KIr2As2 (space group I4/mmm) was studied in isotropic Eliashberg theory in PBEsol, where its isotropic Eliashberg Tc equals 0.0 K.
Within isotropic Eliashberg theory in PBEsol, ZnAg2Mg (space group Fm-3m) is found to have an isotropic Eliashberg Tc of 0.0 K.